Q: What does r2SCAN give for the (110) Ti$_{2}$NbZn surface in Fm-3m?
A: The work function is 4.20 eV.

Task: estimate the r2SCAN result for the neutral O vacancy in La$_{4}$Ti$_{3}$O$_{12}$ in R-3.
Answer: change of the net moment by a vacancy 0.00 μB

Task: estimate the r2SCAN+rVV10 result for Dy$_{2}$SeS in R3m.
Answer: bulk modulus 97 GPa

Task: estimate the HSE06 result for NaHgAsO$_{4}$ in Cmcm.
Answer: calculated least direct gap 3.43 eV

Task: estimate the r2SCAN result for interstitial N in Sc2SnSb in Cmcm.
Answer: binding energy of one added N atom 0.64 eV, volume that one added N atom takes up 9.4 Å³ and change of the cell's net moment with one N atom added 0.00 μB

Q: What does r2SCAN give for ZrNbO$_{4}$F in P222$_{1}$?
A: The static dielectric constant is 26.1.

Q: What does r2SCAN give for the (101) KNaGdTaO$_{5}$ surface in P4/nmm?
A: The surface energy is 0.63 J/m2.

Q: What does r2SCAN give for the (110) B3 BeSe surface (remark: on (110), nearest to Be and Se)?
A: The barrier to splitting gaseous H2 in r2SCAN is 1.133 eV, the energy of H2's fragments side by side in r2SCAN is 1.07 eV and the transition-state energy for splitting H2 in r2SCAN is 1.13 eV.